Ti5Sn3 (P63/mcm), Bi substituting for Sn, 1 in 12 | LDA | DOS near E_F (about ±0.4 eV) 1.009 states/eV per atom
monoclinic tungsten diphosphide | TM | DOS near E_F (about ±0.4 eV) 0.321 states/eV per atom
WTiMo2S8 (Imm2, #44), neutral missing Mo atom, 24-site supercell | r2SCAN+rVV10 (remark: doubtful: the cell, or its vacuum, may be too small for this result) | DOS near E_F (about ±0.4 eV) 0.405 states/eV per atom
BaSrRhGe(11-20) (R3m, #160), slab thickness = 4.3 Å | PET-MAD-S 1.6 (machine-learned potential) | specific surface energy 0.60 J/m²
Zn2GaNO2(100) (Cmc21, #36), slab thickness = 9.6 Å | r²SCAN | ionization potential (IP) 5.74 eV
Mg2Si (magnesium silicide) (P4/nmm, #129), (100) face, slab thickness = 8.3 Å | r²SCAN | DOS near E_F (about ±0.2 eV) 0.154 states/eV per atom
CuSnSbSe3(010) (P21/m, #11), slab thickness = 8.0 Å | GGA-PBEsol | ionization potential (IP) 4.90 eV
Mg2SnZnO4 (Pmm2, #25), Zn-site Al, site fraction 1/4 | mBEEF (remark: doubtful) | net μ_spin per cell 0.250 Bohr magnetons | maximum site-projected spin moment 0.023 Bohr magnetons
Y2IrAl3 (P63/mmc, #194), Y-site Sc, site fraction 1/12 | r²SCAN | DOS near E_F (about ±0.4 eV) 0.504 states/eV per atom
Ir3B2 (Fdd2, #43), neutral missing Ir atom (site 2 of 2), 30-atom simulation cell, B-rich chemical potentials | GGA-PBEsol | E_f 1.91 eV
LiGeBiTe3 (P3m1, #156) | vdW-DF3-opt2 | hole effective mass (harmonic mean over directions) 0.344 m_0
Co5Cu7 (Cmmm) | r²SCAN | total magnetic moment per atom 0.77 Bohr magnetons per atom
Zr3MoAl2N2(11-20) (P3m1, #156), slab thickness = 7.9 Å | r²SCAN | vacuum work function 3.17 eV
MgTiNi2Sb2 (I-42d, #122) | GGA-PBEsol | modulus of rigidity (Hill average) 70.07 GPa | modulus of elasticity (Hill average) 175.2 GPa | elastic stiffness coefficient c11 208.9 GPa | elastic stiffness coefficient c12 72.82 GPa
Ca2Cu2Ga(010) (C2/c, #15), slab thickness = 8.3 Å | r²SCAN | average nearest-neighbor distance ⟨d_NN⟩ 2.636 Å | separation of the film's two opposite outermost atomic planes 7.179 Å | minimum atomic pair distance r_min 2.358 Å
SrAg2SbAs (P4/nmm), (100) surface, 6.9 Å film | HISS | calculated band gap E_g 0.00 eV
BaPdAg2(10-10) (R-3m, #166), slab thickness = 8.0 Å | r²SCAN | DOS near E_F (about ±0.2 eV) 0.350 states/eV per atom
TiSi2C3(11-20) (P3m1, #156), slab thickness = 7.8 Å | LDA | electron affinity 4.16 eV
MgZr3N4(100) (I4/mmm, #139), slab thickness = 6.8 Å | r²SCAN | specific surface energy 1.50 J/m²
KAuCl2 (P63/mmc, #194) | GGA-PBEsol | conduction-band effective mass 0.71 m_0
Rb2TlBr3(001) (Immm, #71), slab thickness = 7.2 Å | TASK | ionization potential (IP) 5.09 eV
Cr3Si-type trimolybdenum silicide, Si-site W, site fraction 1/8 | r²SCAN | lattice constant a 4.908 Å | doped-site bond distance d_avg, averaged over the 12 nearest neighbours 2.777 Å | change in average atomic volume 1.397 %
Ru4Ag2Cu5Ni (Cm) | PET-OMat-S (machine-learned potential) | mean atomic volume 13.7 A^3/atom
Hg2SiS4(101) (I-42m, #121), slab thickness = 15.1 Å | r2SCAN+D3(BJ) | ionization potential (IP) 6.44 eV
Cu2HgSiS4 (Pmn21, #31), Hg-site Te, site fraction 1/4 | HSE | substitution energy E_sub 2.53 eV
Cd4ZnS4Se (Cm), neutral Cd vacancy (site 3 of 4), 30-atom cell | LDA | calculated largest gap near E_F 0.759 eV | calculated energy gap between occupied and unoccupied states 0.000 eV
FeRh2Al8(001) (Immm, #71), slab thickness = 5.3 Å | r²SCAN (remark: not the ground state; doubtful) | spin polarization near the Fermi level -9.57 %
Cs3IrF6(010) (C2/m, #12), slab thickness = 9.6 Å | GGA-PBEsol | specific surface energy 0.30 J/m²
TiRuSi (Pnma), Nb substituting for Ti, 1 in 8 | MS1 | DOS near E_F (about ±0.4 eV) 0.468 states/eV per atom
Na2MgSnSe4(100) (I-4, #82), slab thickness = 6.9 Å | LDA | ionization potential (IP) 5.85 eV
LaRhBN(001) (P4/nmm, #129), slab thickness = 7.5 Å | HSE | vacuum work function 1.76 eV
Y6NiBr10(001) (P-1, #2), slab thickness = 8.3 Å | r2SCAN+rVV10 | ionization potential (IP) 4.06 eV